DFT results

According to ωB97M-V//r2SCAN+rVV10 with a CCSD(T) cluster correction, the etch step (*O)Si(CH3)3 + HF(g) → (*O)SiF(CH3)2 + CH4(g) (HF replacing CH3) on SiO2(101) (α-cristobalite) with a trimethylsilyl (TMS) coverage of 2.4 nm⁻², bound through O, and an OH coverage of 2.4 nm⁻² (in-plane supercell area: 1.63 nm2) (remark: not checked against measurements; a better way to the gas may need less) has a desorption energy of the gaseous product of 0.18 eV.